sulvanite Cu3NbTe4 [P-43m], reaction: uptake_O2
functional: the RPA on a reaction (on r2SCAN's orbitals)
RPA energy released on O2 uptake: 5.87 eV per molecule

cubic BaMoO3, reaction: uptake_O2
functional: the RPA on a reaction (on r2SCAN's orbitals)
RPA energy released on O2 uptake: 6.16 eV per molecule

arsenopyrite-type RhP2 [P21/c], reaction: uptake_O2
functional: the RPA on a reaction (on r2SCAN's orbitals)
RPA energy released on O2 uptake: 5.31 eV per molecule

ZnTiN2 [#33], reaction: uptake_O2
functional: the RPA on a reaction (on r2SCAN's orbitals, with some energies from r2SCAN)
remark: with the correction of another form of a product
RPA energy released on O2 uptake: 6.37 eV per molecule